Calculated properties

At the transition-state theory on ωB97M-V//r2SCAN+rVV10 level, the reaction O-H* + MoO2Cl2 → O-MoO2Cl* + HCl at a full inhibitor layer of acetylacetone (enol) (bound by Hacac → C5H7O2* + H*; 0.7 per nm²) on amorphous SiO2 surface with an OH density of 4.1 nm⁻² (at a gas pressure of 10 Pa, in a 1.45 nm² simulation cell) (remark: not checked against measurements; one patch of a glass that a learned potential made; the slab has a lower form; with estimated vibrations) shows an Arrhenius activation energy of the surface reaction starting from the adsorbed state at 400 °C of 0.71 eV, a log10 of the first-order rate constant for reaction of the adsorbed species, in s⁻¹, at 400 °C of 7.0, a log k_b (base 10, backward reaction, s⁻¹) at 400 °C of 9.1, an activation energy from the local Arrhenius slope for gaseous product desorption at 400 °C of 0.29 eV, a base-10 logarithm of the product desorption rate constant in s⁻¹ at 400 °C of 12.9 and a decadic logarithm of the reaction probability per incident molecule at 400 °C of -3.5. At the transition-state theory on optB88-vdW//r2SCAN+rVV10 level, the reaction [C5H8O2]H* + RuO4 → [C5H8O2]ORuO2(OH)* at a full inhibitor layer of pivalic acid (bound by tBuCOOH + NH2* → C5H9O2* + NH3; 3.4 per nm²) on a-Si3N4 with an areal density of 4.3 per nm² for NH2 and 4.3 per nm² for NH (at a gas pressure of 10 Pa, in a 1.16 nm² simulation cell) (remark: not checked against measurements; an unconfirmed saddle; its edge-sharing tetrahedra may be unusually reactive; its electronic state is in doubt; one patch of a glass that a learned potential made; the slab has a lower form; with estimated vibrations) shows an Arrhenius activation energy of the surface reaction starting from the adsorbed state at 250 °C of 1.20 eV and a log10 of the first-order rate constant for reaction of the adsorbed species, in s⁻¹, at 250 °C of 0.6.